Computed values

We ran GGA-PBEsol on MgP2 [Pna2_1] and found that its harmonic mean of the directional hole effective masses is 0.789 mₑ, its Hill shear modulus is 21.39 GPa, its VRH Young's modulus is 56.94 GPa, its VRH Poisson's ratio is 0.331 and its polycrystalline longitudinal elastic wave velocity v_l is 6.371 km/s.
We ran GGA-PBEsol on Ca3Zn3Bi2SbH3 [R3] and found that its harmonic mean of the directional hole effective masses is 0.123 mₑ, its Hill shear modulus is 29.19 GPa, its VRH Young's modulus is 72.71 GPa, its highest zone-center phonon frequency of the computed cell is 1348 cm⁻¹, its mixing energy relative to CaZnSbH and CaZnBiH in the P3m1 structure is 0.982 meV atom⁻¹ and its VRH Poisson's ratio is 0.245.
When Na3Ir3Se5S [Cm] is calculated with r²SCAN (remark: doubtful), the harmonic mean of the directional hole effective masses is 0.975 mₑ.
When NaTaO2 [P6_3/mmc] is calculated with r²SCAN, the harmonic mean of the directional hole effective masses is 0.667 mₑ.
When FrRuCl4F2 [P-1] is calculated with GGA-PBEsol (remark: not the ground state; doubtful: the gap is so narrow that the bands may be inverted), the harmonic mean of the directional hole effective masses is 4.053 mₑ.
We ran GGA-PBEsol on GaScGe2O7 [C2] (remark: doubtful) and found that its harmonic mean of the directional hole effective masses is 1.652 mₑ.
We ran TM on FrCu3S2 [P-3m1] and found that its harmonic mean of the directional hole effective masses is 0.608 mₑ.
We ran M11-L on Ga5C3N [P6_3mc] and found that its harmonic mean of the directional hole effective masses is 0.470 mₑ.